{"formula": "CH5N molecule in water", "case": "singlet; ligand, in any protonation state: methylamine", "xc": "B3LYP-D4/C-PCM with no outer waters", "d(N–H) of the most positively charged hydrogen [Å]": 1.022, "zero-point energy (ZPE) [kJ/mol]": 166.5}
{"formula": "aqueous N2H6²⁺", "case": "singlet, protonated at amine N ×2; ligand, in any protonation state: hydrazine", "xc": "B3LYP-D4/C-PCM with no outer waters", "d(N–H) of the most positively charged hydrogen [Å]": 1.038, "zero-point energy (ZPE) [kJ/mol]": 213.9}
{"formula": "[Ag(C3H4N2)(OH)](aq)", "case": "linear, singlet, ligand bound by 1 ring N, protonated at ring N; ligand, in any protonation state: pyrazole", "xc": "B3LYP-D4/C-PCM with no outer waters", "d(N–H) of the most positively charged hydrogen [Å]": 1.018, "zero-point energy (ZPE) [kJ/mol]": 222.2, "silver coordination number (CN)": 2}
{"formula": "NH3 molecule in water", "case": "singlet", "xc": "B3LYP-D4/C-PCM with no outer waters", "d(N–H) of the most positively charged hydrogen [Å]": 1.023, "zero-point energy (ZPE) [kJ/mol]": 88.7}
{"formula": "aqueous [Cu(NH3)2]⁺", "case": "linear, singlet", "xc": "B3LYP-D4/C-PCM with no outer waters", "d(N–H) of the most positively charged hydrogen [Å]": 1.025, "zero-point energy (ZPE) [kJ/mol]": 201.0, "harmonic Cu–ligand symmetric stretching frequency [cm^-1]": 433, "copper coordination number (CN)": 2}
{"formula": "aqueous C6H22N4⁴⁺", "case": "singlet, protonated at amine N ×4; ligand, in any protonation state: triethylenetetramine", "xc": "B3LYP-D4/C-PCM with no outer waters", "d(N–H) of the most positively charged hydrogen [Å]": 1.030, "zero-point energy (ZPE) [kJ/mol]": 840.7}
{"formula": "aqueous [Au(C2H9N2)(OH)]⁺", "case": "linear, singlet, ligand bound by 1 amine N, protonated at amine N; ligand, in any protonation state: ethylenediamine", "xc": "B3LYP-D4/C-PCM with no outer waters", "d(N–H) of the most positively charged hydrogen [Å]": 1.029, "zero-point energy (ZPE) [kJ/mol]": 369.8, "gold coordination number (CN)": 2}
{"formula": "[Cu(C2H3N3)(OH)](aq)", "case": "linear, singlet, ligand bound by 1 ring N, protonated at ring N; ligand, in any protonation state: 1,2,4-triazole", "xc": "B3LYP-D4/C-PCM with no outer waters", "d(N–H) of the most positively charged hydrogen [Å]": 1.021, "zero-point energy (ZPE) [kJ/mol]": 194.3, "copper coordination number (CN)": 2}
{"formula": "C6H19N4⁺ in aqueous solution", "case": "singlet, protonated at amine N; ligand, in any protonation state: triethylenetetramine", "xc": "B3LYP-D4/C-PCM with no outer waters", "d(N–H) of the most positively charged hydrogen [Å]": 1.028, "zero-point energy (ZPE) [kJ/mol]": 718.6}
{"formula": "[Ag(NH3)4]⁺ cation in water", "case": "T-4 geometry, singlet spin state", "xc": "B3LYP-D4/C-PCM with no outer waters", "d(N–H) of the most positively charged hydrogen [Å]": 1.022, "zero-point energy (ZPE) [kJ/mol]": 383.3, "harmonic Ag–ligand symmetric stretching frequency [cm^-1]": 262, "silver coordination number (CN)": 4}
{"formula": "aqueous C6H21N4³⁺", "case": "singlet, protonated at amine N ×3; ligand, in any protonation state: triethylenetetramine", "xc": "B3LYP-D4/C-PCM with no outer waters", "d(N–H) of the most positively charged hydrogen [Å]": 1.030, "zero-point energy (ZPE) [kJ/mol]": 798.3}
{"formula": "aqueous species Pb(NH3)6²⁺", "case": "distorted pentagonal pyramidal, singlet", "xc": "B3LYP-D4/C-PCM with no outer waters", "d(N–H) of the most positively charged hydrogen [Å]": 1.023, "zero-point energy (ZPE) [kJ/mol]": 578.5, "lead coordination number (CN)": 6}
{"formula": "C6H7N3O2(2−) (solvent: water)", "case": "singlet; ligand, in any protonation state: L-histidinate", "xc": "B3LYP-D4/C-PCM with no outer waters", "d(N–H) of the most positively charged hydrogen [Å]": 1.023, "zero-point energy (ZPE) [kJ/mol]": 351.7}
{"formula": "[Ag(NH3)3]⁺ cation in water", "case": "distorted T-shaped, singlet", "xc": "B3LYP-D4/C-PCM with no outer waters", "d(N–H) of the most positively charged hydrogen [Å]": 1.023, "zero-point energy (ZPE) [kJ/mol]": 292.0, "harmonic Ag–ligand symmetric stretching frequency [cm^-1]": 312, "silver coordination number (CN)": 3}